- interstitial N near the interface of amorphous Al2O3 on amorphous InGaZn4O7, 1.7 Å into the amorphous InGaZn4O7 from interface 1, bonded to 1 Al + 2 O at charge +3, bonded to 1 O + 3 Zn at charge -1: r2SCAN (remark: one site in one model; a metastable level in HSE06; the glass itself may hold the carrier; its depth differs with its charge; the same calculation in HSE06 missed its lab check) transition level above valence band of amorphous InGaZn4O7 (+1/0) 1.24 eV